Co5Ni3Ag2 in Amm2 / SevenNet-l3i5 (machine-learned potential) / bulk modulus B$_{0}$: 162 GPa